Computed values

When electron ionization of gaseous V(NH$_2$)$_4$ with neutral loss of V(NH$_2$)$_3$ to leave NH$_2$⁺ and 2 free electrons is calculated with CCSD(T)//ωB97X-D3(BJ) (remark: not checked against measurements; some of this molecule's thresholds have a large triples correction), the thermochemical threshold E$_{th}$(0 K) is 14.58 eV.